Calculated properties

At the r²SCAN+rVV10 level, polar orthorhombic (Pca21) Hf0.25Zr0.75O2 with uncompensated vacancies on 1.56% of the O sites (stress-free, one quasi-random Zr24Hf8O63 cell, uniform polarization reversal through the tetragonal structure) (remark: this method missed its lab check; real films switch at far lower fields) shows a forward-switching intrinsic Ec, from the steepest gradient of the energy–polarization path of 12.5 MV/cm and an intrinsic coercive field from max. dE/dP along the path, backward switching of 12.6 MV/cm.
According to r²SCAN+rVV10, Mg/Ti co-substituted wurtzite AlN with cation-site fractions of 25% Mg and 25% Ti (cell relaxed to zero stress, single Al₂₄Mg₁₂Ti₁₂N₄₈ SQS, all units switched together via the layered hexagonal phase) (remark: this method missed its lab check; probably an upper bound; real films switch at far lower fields) has a forward-switching intrinsic Ec, from the steepest gradient of the energy–polarization path of 9.1 MV/cm and an intrinsic coercive field from max. dE/dP along the path, backward switching of 7.3 MV/cm.
According to r²SCAN+rVV10, wurtzite Al₀.₆₇Sc₀.₃₃N doped with Be on 6.25% of cation sites and charge-compensated by vacancies on 2.08% of the N sites (cell relaxed to zero stress, single Al₂₉Sc₁₆Be₃N₄₇ SQS, all units switched together via the layered hexagonal phase) (remark: this method missed its lab check; real films switch at far lower fields) has a forward-switching intrinsic Ec, from the steepest gradient of the energy–polarization path of 13.6 MV/cm and an intrinsic coercive field from max. dE/dP along the path, backward switching of 11.6 MV/cm.
At the r²SCAN+rVV10 level, Lu-doped polar orthorhombic Hf₀.₅Zr₀.₅O₂ (Pca2₁) with Lu on 6.25% of cation sites and charge-compensating vacancies on 1.56% of O sites (σ = 0, Hf₁₅Zr₁₅Lu₂O₆₃ SQS (one configuration), homogeneous P reversal through P4_2/nmc) (remark: this method missed its lab check; real films switch at far lower fields) shows a forward-switching intrinsic Ec, from the steepest gradient of the energy–polarization path of 11.0 MV/cm and an intrinsic coercive field from max. dE/dP along the path, backward switching of 9.6 MV/cm.
According to PBEsol, Pca2₁ Hf₀.₅Zr₀.₅O₂ with 6.25% Ge on the cation sites ((111) film with εxx = εyy = +2% in the film plane, one Hf₁₅Zr₁₅Ge₂O₆₄ SQS supercell, all polar units switched together via the tetragonal phase) (remark: the same calculation in r2SCAN+rVV10 missed its lab check; the tetragonal structure is distorted; real films switch at far lower fields) has a forward-switching intrinsic Ec, from the steepest gradient of the energy–polarization path of 10.1 MV/cm and an intrinsic coercive field from max. dE/dP along the path, backward switching of 6.0 MV/cm.
At the PBEsol level, polar orthorhombic (Pca21) HfO2 with Ba on 9.38% of the cation sites and compensating vacancies on 4.69% of the O sites (stress-free, one quasi-random Hf29Ba3O61 cell, uniform polarization reversal with oxygen crossing the cation planes, through Pbcm) (remark: the same calculation in r2SCAN+rVV10 missed its lab check; a more distorted form of the stress-free polar phase is lower; includes an atom's hop to another site; real films switch at far lower fields) shows a forward-switching intrinsic Ec, from the steepest gradient of the energy–polarization path of 18.0 MV/cm and an intrinsic coercive field from max. dE/dP along the path, backward switching of 18.5 MV/cm.
At the PBEsol level, Gd-doped polar orthorhombic ZrO₂ (Pca2₁) with Gd on 6.25% of cation sites and charge-compensating vacancies on 1.56% of O sites ((001) film with εxx = εyy = -2% in the film plane, one Zr₃₀Gd₂O₆₃ SQS supercell, all polar units switched together via the tetragonal phase) (remark: the same calculation in r2SCAN+rVV10 missed its lab check; real films switch at far lower fields) shows a forward-switching intrinsic Ec, from the steepest gradient of the energy–polarization path of 8.7 MV/cm and an intrinsic coercive field from max. dE/dP along the path, backward switching of 7.0 MV/cm.
At the PBEsol level, Pca2_1 ZrO₂:(Y,Ge) with 6.25% Y and 3.12% Ge on the cation sublattice and 1.56% charge-compensating V_O on the O sublattice (fully relaxed at zero stress, one Zr₂₉Y₂GeO₆₃ special quasirandom structure, uniform switching path that exchanges the polar and spacer layers) (remark: the same calculation in r2SCAN+rVV10 missed its lab check; real films switch at far lower fields) shows a forward-switching intrinsic Ec, from the steepest gradient of the energy–polarization path of 8.9 MV/cm and an intrinsic coercive field from max. dE/dP along the path, backward switching of 5.9 MV/cm.
According to r²SCAN+rVV10, o-HfO₂ (Pca2₁, polar) ((101)-oriented layer strained biaxially by -1%, whole-crystal polarization flip where former spacer layers turn polar and former polar layers turn into spacers) (remark: this method missed its lab check; real films switch at far lower fields) has a forward-switching intrinsic Ec, from the steepest gradient of the energy–polarization path of 14.5 MV/cm and an intrinsic coercive field from max. dE/dP along the path, backward switching of 14.5 MV/cm.
According to PBEsol, Y- and F-doped o-Hf₀.₅Zr₀.₅O₂ (Pca2₁), Y on 6.25% of cation sites and F on 3.12% of anion sites (zero pressure, single Hf₁₅Zr₁₅Y₂O₆₂F₂ SQS realization, uniform (no nucleation or domain walls) switching via Pbcm with through-plane O displacement past the cations) (remark: the same calculation in r2SCAN+rVV10 missed its lab check; real films switch at far lower fields) has a forward-switching intrinsic Ec, from the steepest gradient of the energy–polarization path of 15.7 MV/cm and an intrinsic coercive field from max. dE/dP along the path, backward switching of 15.7 MV/cm.
At the LDA level, polar o-phase HfO₂ with Zr on 50% of cation sites, the dopants occupying neighbouring cation planes one after another, perpendicular to the Pca2_1 c axis (Hf₁₆Zr₁₆O₆₄ cell at zero stress, coherent polarization reversal via the tetragonal structure) (remark: the same calculation in r2SCAN+rVV10 missed its lab check; real films switch at far lower fields) shows a forward-switching intrinsic Ec, from the steepest gradient of the energy–polarization path of 14.5 MV/cm and an intrinsic coercive field from max. dE/dP along the path, backward switching of 14.5 MV/cm.
According to r²SCAN+rVV10, wurtzite GaN with Yb on 4.17% of the cation sites (stress-free, one quasi-random Ga46Yb2N48 cell, uniform polarization reversal through the layered hexagonal structure) (remark: this method missed its lab check; real films switch at far lower fields) has a forward-switching intrinsic Ec, from the steepest gradient of the energy–polarization path of 38.7 MV/cm and an intrinsic coercive field from max. dE/dP along the path, backward switching of 38.6 MV/cm.
According to PBEsol, Al- and F-doped o-ZrO₂ (Pca2₁), Al on 12.5% of cation sites and F on 6.25% of anion sites (σ = 0, Zr₂₈Al₄O₆₀F₄ SQS (one configuration), homogeneous P reversal through P4_2/nmc) (remark: the same calculation in r2SCAN+rVV10 missed its lab check; the polar phase is strongly distorted; a more distorted form of the stress-free polar phase is lower; real films switch at far lower fields) has a forward-switching intrinsic Ec, from the steepest gradient of the energy–polarization path of 21.0 MV/cm and an intrinsic coercive field from max. dE/dP along the path, backward switching of 6.9 MV/cm.
At the PBEsol level, wurtzite Al₀.₆₇Sc₀.₃₃N with 2.08% Gd on the cation sublattice (cell relaxed to zero stress, single Al₃₁Sc₁₆GdN₄₈ SQS, all units switched together via the layered hexagonal phase) (remark: the same calculation in r2SCAN+rVV10 missed its lab check; real films switch at far lower fields) shows a forward-switching intrinsic Ec, from the steepest gradient of the energy–polarization path of 9.2 MV/cm and an intrinsic coercive field from max. dE/dP along the path, backward switching of 9.7 MV/cm.
According to r²SCAN+rVV10, La-doped polar orthorhombic HfO₂ (Pca2₁) with La on 6.25% of cation sites and charge-compensating vacancies on 1.56% of O sites (zero pressure, single Hf₃₀La₂O₆₃ SQS realization, uniform (no nucleation or domain walls) switching via Pbcm with through-plane O displacement past the cations) (remark: this method missed its lab check; real films switch at far lower fields) has a forward-switching intrinsic Ec, from the steepest gradient of the energy–polarization path of 18.0 MV/cm and an intrinsic coercive field from max. dE/dP along the path, backward switching of 17.4 MV/cm.
At the LDA level, HfO₂ in the polar orthorhombic Pca2_1 structure with Mo replacing 12.5% of the cations and 6.25% of the cation sites left empty for charge compensation (fully relaxed at zero stress, one Hf₂₆Mo₄O₆₄ special quasirandom structure, uniform switching path that exchanges the polar and spacer layers) (remark: the same calculation in r2SCAN+rVV10 missed its lab check; real films switch at far lower fields) shows a forward-switching intrinsic Ec, from the steepest gradient of the energy–polarization path of 17.0 MV/cm and an intrinsic coercive field from max. dE/dP along the path, backward switching of 11.1 MV/cm.
At the r²SCAN+rVV10 level, polar orthorhombic (Pca21) Hf0.5Zr0.5O2 with V on 6.25% of the cation sites and N on 3.12% of the anion sites (stress-free, one quasi-random Hf15Zr15V2O62N2 cell, uniform polarization reversal through the tetragonal structure) (remark: this method missed its lab check; real films switch at far lower fields) shows a forward-switching intrinsic Ec, from the steepest gradient of the energy–polarization path of 11.0 MV/cm and an intrinsic coercive field from max. dE/dP along the path, backward switching of 16.0 MV/cm.
At the LDA level, Fe-doped polar orthorhombic ZrO₂ (Pca2₁) with Fe on 6.25% of cation sites and charge-compensating vacancies on 1.56% of O sites (σ = 0, Zr₃₀Fe₂O₆₃ SQS (one configuration), homogeneous P reversal through P4_2/nmc) (remark: the same calculation in r2SCAN+rVV10 missed its lab check; real films switch at far lower fields) shows a forward-switching intrinsic Ec, from the steepest gradient of the energy–polarization path of 9.0 MV/cm and an intrinsic coercive field from max. dE/dP along the path, backward switching of 7.2 MV/cm.
At the PBEsol level, wurtzite AlN with B on 2.08% of the cation sites (stress-free, one quasi-random Al47BN48 cell, uniform polarization reversal through the layered hexagonal structure) (remark: the same calculation in r2SCAN+rVV10 missed its lab check; real films switch at far lower fields) shows a forward-switching intrinsic Ec, from the steepest gradient of the energy–polarization path of 28.9 MV/cm and an intrinsic coercive field from max. dE/dP along the path, backward switching of 28.7 MV/cm.
According to r2SCAN, polar orthorhombic (Pca21) Hf0.5Zr0.5O2 with La on 6.25% of the cation sites and compensating vacancies on 1.56% of the O sites ((001) film at 0% biaxial strain, one quasi-random Hf15Zr15La2O63 cell, uniform polarization reversal through the tetragonal structure) (remark: the same calculation in r2SCAN+rVV10 missed its lab check; the tetragonal structure is distorted; real films switch at far lower fields) has a forward-switching intrinsic Ec, from the steepest gradient of the energy–polarization path of 9.8 MV/cm and an intrinsic coercive field from max. dE/dP along the path, backward switching of 6.6 MV/cm.
At the r2SCAN level, ZrO₂ in the polar orthorhombic Pca2_1 structure doped with Ge at 3.12% of cation sites and containing uncompensated O vacancies at 3.12% of O sites (fully relaxed at zero stress, one Zr₃₁GeO₆₂ special quasirandom structure, uniform switching path that exchanges the polar and spacer layers) (remark: the same calculation in r2SCAN+rVV10 missed its lab check; real films switch at far lower fields) shows a forward-switching intrinsic Ec, from the steepest gradient of the energy–polarization path of 8.5 MV/cm and an intrinsic coercive field from max. dE/dP along the path, backward switching of 5.9 MV/cm.
According to r2SCAN, wurtzite GaN with 8.33% Nd on the cation sublattice (cell relaxed to zero stress, single Ga₄₄Nd₄N₄₈ SQS, all units switched together via the layered hexagonal phase) (remark: the same calculation in r2SCAN+rVV10 missed its lab check; real films switch at far lower fields) has a forward-switching intrinsic Ec, from the steepest gradient of the energy–polarization path of 34.8 MV/cm and an intrinsic coercive field from max. dE/dP along the path, backward switching of 34.5 MV/cm.
According to LDA, Cd-doped polar orthorhombic HfO₂ (Pca2₁) with Cd on 9.38% of cation sites and charge-compensating vacancies on 4.69% of O sites (zero pressure, single Hf₂₉Cd₃O₆₁ SQS realization, uniform (no nucleation or domain walls) switching via Pbcm with through-plane O displacement past the cations) (remark: the same calculation in r2SCAN+rVV10 missed its lab check; includes an atom's hop to another site; real films switch at far lower fields) has a forward-switching intrinsic Ec, from the steepest gradient of the energy–polarization path of 18.4 MV/cm and an intrinsic coercive field from max. dE/dP along the path, backward switching of 22.7 MV/cm.
According to r²SCAN+rVV10, polar orthorhombic (Pca21) ZrO2 with Y on 3.12% of the cation sites, Sc on 3.12% of the cation sites and compensating vacancies on 1.56% of the O sites (stress-free, one quasi-random Zr30YScO63 cell, uniform polarization reversal with the polar and spacer layers swapping roles) (remark: this method missed its lab check; real films switch at far lower fields) has a forward-switching intrinsic Ec, from the steepest gradient of the energy–polarization path of 8.3 MV/cm and an intrinsic coercive field from max. dE/dP along the path, backward switching of 6.0 MV/cm.
At the r2SCAN level, polar o-ZrO₂ co-doped on the cation sublattice with Gd (6.25%) and Ta (6.25%) (σ = 0, Zr₂₈Gd₂Ta₂O₆₄ SQS (one configuration), homogeneous P reversal through P4_2/nmc) (remark: the same calculation in r2SCAN+rVV10 missed its lab check; probably an upper bound; real films switch at far lower fields) shows a forward-switching intrinsic Ec, from the steepest gradient of the energy–polarization path of 9.8 MV/cm and an intrinsic coercive field from max. dE/dP along the path, backward switching of 8.1 MV/cm.
At the r²SCAN+rVV10 level, polar o-HfO₂ co-doped on the cation sublattice with Y (6.25%) and Ta (6.25%) (fully relaxed at zero stress, one Hf₂₈Y₂Ta₂O₆₄ special quasirandom structure, uniform switching path that exchanges the polar and spacer layers) (remark: this method missed its lab check; another path to the same state is lower; real films switch at far lower fields) shows a forward-switching intrinsic Ec, from the steepest gradient of the energy–polarization path of 15.2 MV/cm and an intrinsic coercive field from max. dE/dP along the path, backward switching of 15.2 MV/cm.
At the r²SCAN+rVV10 level, polar orthorhombic (Pca21) ZrO2 with Sc on 6.25% of the cation sites and compensating vacancies on 1.56% of the O sites ((111) film at +2% biaxial strain, one quasi-random Zr30Sc2O63 cell, uniform polarization reversal with oxygen crossing the cation planes, through Pbcm) (remark: this method missed its lab check; real films switch at far lower fields) shows a forward-switching intrinsic Ec, from the steepest gradient of the energy–polarization path of 15.3 MV/cm and an intrinsic coercive field from max. dE/dP along the path, backward switching of 15.5 MV/cm.
According to r2SCAN, Bi-doped polar orthorhombic HfO₂ (Pca2₁) with Bi on 6.25% of cation sites and charge-compensating vacancies on 1.56% of O sites (zero pressure, single Hf₃₀Bi₂O₆₃ SQS realization, uniform (no nucleation or domain walls) switching via Pbcm with through-plane O displacement past the cations) (remark: the same calculation in r2SCAN+rVV10 missed its lab check; real films switch at far lower fields) has a forward-switching intrinsic Ec, from the steepest gradient of the energy–polarization path of 19.6 MV/cm and an intrinsic coercive field from max. dE/dP along the path, backward switching of 17.4 MV/cm.
At the r2SCAN level, Hf₀.₅Zr₀.₅O₂ in the polar orthorhombic Pca2_1 structure with W replacing 12.5% of the cations and 6.25% of the cation sites left empty for charge compensation (σ = 0, Zr₁₄Hf₁₂W₄O₆₄ SQS (one configuration), homogeneous P reversal through P4_2/nmc) (remark: the same calculation in r2SCAN+rVV10 missed its lab check; the polar phase is strongly distorted; the tetragonal structure is distorted; real films switch at far lower fields) shows a forward-switching intrinsic Ec, from the steepest gradient of the energy–polarization path of 17.2 MV/cm and an intrinsic coercive field from max. dE/dP along the path, backward switching of 29.5 MV/cm.
According to r2SCAN, Pca2₁ HfO₂ with 6.25% C on the cation sites (zero pressure, single Hf₃₀C₂O₆₄ SQS realization, uniform (no nucleation or domain walls) switching via Pbcm with through-plane O displacement past the cations) (remark: the same calculation in r2SCAN+rVV10 missed its lab check; real films switch at far lower fields) has a forward-switching intrinsic Ec, from the steepest gradient of the energy–polarization path of 34.2 MV/cm and an intrinsic coercive field from max. dE/dP along the path, backward switching of 31.4 MV/cm.
According to r2SCAN, polar orthorhombic (Pca21) ZrO2 with Ca on 3.12% of the cation sites and compensating vacancies on 1.56% of the O sites ((111) film at -1% biaxial strain, one quasi-random Zr31CaO63 cell, uniform polarization reversal with oxygen crossing the cation planes, through Pbcm) (remark: the same calculation in r2SCAN+rVV10 missed its lab check; real films switch at far lower fields) has a forward-switching intrinsic Ec, from the steepest gradient of the energy–polarization path of 15.4 MV/cm and an intrinsic coercive field from max. dE/dP along the path, backward switching of 15.4 MV/cm.
At the r2SCAN level, Pca2_1 HfO₂:(Y,Sc) with 3.12% Y and 3.12% Sc on the cation sublattice and 1.56% charge-compensating V_O on the O sublattice (σ = 0, Hf₃₀YScO₆₃ SQS (one configuration), homogeneous P reversal through P4_2/nmc) (remark: the same calculation in r2SCAN+rVV10 missed its lab check; real films switch at far lower fields) shows a forward-switching intrinsic Ec, from the steepest gradient of the energy–polarization path of 15.6 MV/cm and an intrinsic coercive field from max. dE/dP along the path, backward switching of 14.5 MV/cm.